Task: estimate the r2SCAN result for Ag2Au4YLa5 (space group I4mm).
Answer: theoretical density 9.327 g/cm3, avg. NN distance rNN 3.197 Å, lattice parameter a 5.313 Å, c-axis length 22.54 Å and average Ag-site bond length (14 nearest neighbors) 3.475 Å